{"compound": "tetragonal Sc2S2Se", "space_group": "I-4m2", "system": "under 3 GPa pressure", "method": "DFT (LDA)", "atomic volume [Å³ per atom]": 22}